First-principles data

compound, space group, system, theory, remark, defect formation energy [eV]
tetragonal GaY2Si2, "P4/mbm, #127", "neutral Y monovacancy (VY), supercell size: 30 atoms, reference: pure elements", HSE, doubtful: it includes the strain energy of another functional's geometry, 3.66
triclinic Ga3In4As2Sb5, "P1, #1", "neutral As monovacancy (VAs) (next to 4 Ga and 2 In), supercell size: 28 atoms, reference: pure elements", r²SCAN, doubtful: it includes the strain energy of another functional's geometry, 0.46
cubic Pd3Ba4, "I-43d, #220", "neutral Ba monovacancy (VBa), 28-atom simulation cell, Ba-rich chemical potentials", GGA-PBEsol, -, 1.80
tetragonal AlGaIn2As4, "I-42m, #121", "neutral Ga antisite on the Al site (GaAl), supercell size: 40 atoms, reference: pure elements", DFT-LDA, doubtful: it includes the strain energy of another functional's geometry, 0.37
rhombohedral RhAg2Cl6, "R-3, #148", "neutral Ag monovacancy (VAg), supercell size: 36 atoms, reference: pure elements", MACE-MPA-0 (machine-learned potential), doubtful: it includes the strain energy of another functional's geometry, 1.17
tetragonal Rh5ZrSi, "P4/mmm, #123", "neutral interstitial Ar (Ar_{i}), supercell size: 28 atoms, reference: pure elements", GGA-PBEsol, -, 6.45
orthorhombic Hf2CaSrO6, "Imm2, #44", "neutral O interstitial (O_{i}), supercell size: 30 atoms, reference: pure elements", HSE, doubtful: it includes the strain energy of another functional's geometry, 1.02
EuB3O6, C2/c, "neutral O vacancy (site 2 of 3), 40-atom cell, from the pure elements", HSE, doubtful: it includes the strain energy of another functional's geometry, 3.54
LaRh2P2, I4/mmm, "neutral Rh vacancy (5-fold site), 30-atom cell, from the pure elements", MACE-MPA-0 (machine-learned potential), -, 1.80
trigonal SnLiRbF6, "P312, #149", "neutral F monovacancy (VF), supercell size: 27 atoms, reference: pure elements", HSE, -, 4.80
TiCoNi2Si2, P21/m, "neutral Ti-on-Si antisite (7-fold site), 24-atom cell, from the pure elements", GGA-PBEsol, -, 1.36
tetragonal Pt4Zr2HfSb4, "I-42m, #121", "neutral Zr monovacancy (VZr), supercell size: 33 atoms, reference: pure elements", vdW-DF2, doubtful: it includes the strain energy of another functional's geometry, 2.44